Computed values

At the r2SCAN meta-GGA level, the (110) face of V5Si4 (Pnma) shows a workfunction of 4.4 eV.

According to r2SCAN meta-GGA, the (80-1) face of Ag4Al7 (C2/m) has a workfunction of 4.2 eV.

According to r2SCAN meta-GGA, the (01-18) face of Mn2Fe5Al (R-3m) has a workfunction of 4.5 eV.

According to r2SCAN+rVV10, the (10-10) face of ZnMoN2 (P6_3mc) has a workfunction of 4.9 eV.

At the r2SCAN meta-GGA level, the (101) face of CeRu2B2 (Fddd) shows a workfunction of 3.7 eV.

According to r2SCAN meta-GGA, the (021) surface of ScGeSi (Cmcm) has a workfunction of 4.7 eV.

At the r2SCAN+rVV10 level, the (201) face of CaMgAg (Pnma) shows a workfunction of 3.3 eV.

At the r2SCAN meta-GGA level, the (116) surface of CoPt2 (I41/amd) shows a workfunction of 5.2 eV.